crystal	case	functional	remark	⁷¹Ga quadrupolar coupling constant C_Q [MHz]	asymmetry ηQ of the quadrupole coupling tensor
amorphous indium gallium oxide with an atomic In:Ga ratio of 1:1	Ga atom (with a share of the trapped electrons; neighbours O at 1.91, 1.92 and 1.94 Å; nearest metal In at 2.69 Å; 1.72 Å from the defect) at an O vacancy holding one H (charge -1; as H on metal; the missing O was bonded to 3 In and 1 Ga; nearest metals In at 1.6 Å, Ga at 1.7 Å, In at 2.4 Å, In at 2.4 Å and Ga at 3.6 Å)	HSE06 on r²SCAN geometries	such values missed their lab check; a learned potential made the glass; metals trap two of the electrons, and in HSE06 such forms are almost never as stable as charge +1	-15.7	0.77